Ta-Mo-Fe compound Ta₅Mo₆Fe (Immm), (100) surface | r²SCAN | work function φ: 4.64 eV
L10 TiGa (P4/mmm), (211) surface | r²SCAN | work function φ: 4.07 eV